{"formula": "rhombohedral gallium indium aluminum nitride (Ga4InAl2N7)", "sg": "R3m, no. 160", "xc": "PET-MAD-S 1.6 (machine-learned potential)", "elastic constant C44 [GPa]": 124.2, "Poisson's ratio (Hill average)": 0.253, "longitudinal speed of sound in a polycrystal [km/s]": 8.010, "transverse speed of sound in a polycrystal [km/s]": 4.605, "elastic Debye temperature [K]": 719.0}
{"formula": "Mg2Cd2STe3", "sg": "Cm", "case": "-3.6% biaxial strain in the (001) plane", "xc": "DFT-r2SCAN", "lattice constant a [Å]": 14.32, "lattice constant b [Å]": 4.306, "lattice constant c [Å]": 8.009, "density [g/cm³]": 4.672, "mean distance to the nearest neighbour [Å]": 2.636, "shortest distance from S to its first shell of neighbours [Å]": 2.504}
{"formula": "Au2In7Sn", "sg": "P1", "xc": "DFT-PBEsol", "remark": "doubtful", "density of states within about 0.4 eV of the Fermi level [states/eV per atom]": 0.373, "energy of mixing from AuSn4 and AuIn4 in the Ccce structure [meV/atom]": -5.262}
{"formula": "HfPtCuZn", "sg": "F-43m", "xc": "PET-OMAD-S (machine-learned potential)", "formation energy [eV/atom]": -0.57}